When the etch step (*Ge)GeCl3 → *GeCl + GeCl2(g) (GeCl2 leaving; once the site has reacted with 2 HCl) on Ge(111) with one Cl bonded to every outermost Ge atom (1.25 nm² cell) is calculated with HSE06-D3(BJ)//r2SCAN+rVV10 with a CCSD(T) cluster correction (remark: not checked against measurements; includes the strain of a crowded layer), the E$_{rxn}$ to the adsorbed product state is -0.44 eV.
When vanadium trialuminide (I4/mmm) (stoichiometric crystal, D022 structure) is calculated with RPBE + transition-state theory with r2SCAN vibrations (remark: the same calculation in r2SCAN missed its lab check on diffusion in compounds; uses lower magnetic states in which it wasn't relaxed; a lower path may exist), the E$_a$ of the formula-unit net-transport diffusivity (not tracer) at 300 °C, ∥ c is 3.77 eV, the log10 D$_c$ of whole formula units (D$_c$ in cm²/s, net transport along c, not tracer) at 100 °C is -49.9, the log10 D$_c$ of whole formula units (D$_c$ in cm²/s, net transport along c, not tracer) at 300 °C is -32.1 and the log10 D$_c$ of whole formula units (D$_c$ in cm²/s, net transport along c, not tracer) at 400 °C is -27.2.
We ran ωB97M-V//ωB97X-D3(BJ) on gaseous InBr3(SMe2) (name: tribromo(dimethyl sulfide)indium) and found that its Br 4p contribution to the orbital from which the electron is removed in vertical ionisation is 96 % and its root-mean-square radius of the orbital emptied on vertical ionisation is 2.0 Å.
We ran r2SCAN+rVV10 on the reaction [C5H13O2Si]* + Ru(PhEt)(Et-chd) → [C5H13O2Si]Ru(PhEt)* + Et-chd (Ru(PhEt)(Et-chd) = (1-ethyl-1,4-cyclohexadiene)(ethylbenzene)ruthenium) at a full inhibitor layer of trimethoxy(propyl)silane (bound by Si(nPr)(OMe)3 + H* → SiC5H13O2* + CH4O; 2.8 per nm²), less one molecule per cell, on amorphous SiO$_2$ surface bearing 4.1 OH groups per nm² (1.45 nm² cell) (remark: not checked against measurements; one patch of a glass that a learned potential made; the separated products may be too high; the slab has a lower form) and found that its E(separated products) − E(separated reactants) is 2.34 eV.
When the reaction Ru(CH2CHCHCH2)(PhEt)* → Ru(CH2CHCHCH2)* + PhEt* on Ru(0001) precovered with 10.1 H per nm² (1.59 nm² cell, PhEt: ethylbenzene) is calculated with harmonic transition-state theory on optB88-vdW//rev-vdW-DF2 (remark: the same calculation in rev-vdW-DF2 missed its lab check on clean surfaces' barriers; the barrier may be far too high, as the path may not begin at the reactant's lowest pose; the search may have missed a lower arrangement of the layer; may be too fast, as any rise to the separated fragments isn't counted), the log10 k$_f$(200 °C) in s⁻¹ is 8.7, the log10 k$_f$(300 °C) in s⁻¹ is 9.5, the log10 k$_f$(400 °C) in s⁻¹ is 10.0 and the log10 of the reactive sticking coefficient at 300 °C, neglecting site blocking by the layer is 0.0.
We ran RPBE//rev-vdW-DF2 on CHC adsorbed on Co/Si-terminated CoSi(100) precovered with 16.2 Si per nm² (1.17 nm² cell) (remark: the same calculation in rev-vdW-DF2 missed its lab check on clean surfaces; the surface itself rearranges; the layer rearranges into a lower form than its reference; the layer is metastable) and found that its ΔE$_f$ [CH$_4$(g)/H$_2$(g) reference] is 2.87 eV and its ΔΔE_ads vs. clean surface (positive = weaker binding) is -0.90 eV.
When the Nb/o-ZrO$_2$/Nb stack in short circuit ((001)-oriented Pca2_1 film, (110)-oriented metal) (8 cation planes thick, bcc Nb strained to fit the film, abrupt single-domain model, polarization counted from cubic fluorite, planes counted from the interface that the polarization points away from) is calculated with r2SCAN+rVV10 (remark: not checked against measurements), the PDOS of cation plane 1 at the Fermi level is 0.15 per eV per cation, the PDOS of cation plane 2 at the Fermi level is 0.011 per eV per cation, the PDOS of cation plane 3 at the Fermi level is 0.0010 per eV per cation, the PDOS of cation plane 4 at the Fermi level is 0.00016 per eV per cation, the PDOS of cation plane 5 at the Fermi level is 0.00032 per eV per cation and the PDOS of cation plane 6 at the Fermi level is 0.0037 per eV per cation.
We ran LAK on r2SCAN geometries on an O atom (bonded to 2 Ga and 1 Zn; 2.77 Å from the defect) at interstitial H (charge -1; as a hydroxyl; nearest metals Zn at 2.4 Å, Ga at 2.6 Å, Ga at 2.7 Å, Zn at 3.0 Å and Ga at 3.0 Å) in amorphous In-Ga-Zn oxide (In:Ga:Zn = 1:1:2) (remark: such values missed their lab check; a learned potential made the glass; metals trap two of the electrons, and in HSE06 such forms are almost never as stable as charge +1) and found that its C_Q (e²qQ/h) of ¹⁷O is 5.04 MHz.